## ordered Mo0.75W0.25S2, sheet, isotropic in-plane strain of +0.8%
GLLB-SC results
computed minimum direct band gap: 2.148 eV

## Ti3NbAl2C2 [P-6m2, #187]
SevenNet-l3i5 (machine-learned potential) results
bulk modulus B: 144 GPa